DFT results

Q: What does r2SCAN give for Na<sub>2</sub>Li<sub>2</sub>TcO<sub>4</sub> in #12?
A: The site-averaged Tc spin moment (incl. induced contributions) is 3 μB.